Calculated properties

Task: estimate the r2SCAN meta-GGA result for a random alloy of InGdO3 in Ia-3.
Answer: E_f -2.74 eV per atom

Q: What does r2SCAN meta-GGA give for thortveitite (scandium pyrosilicate) in C2/m?
A: The E_f is -3.44 eV per atom.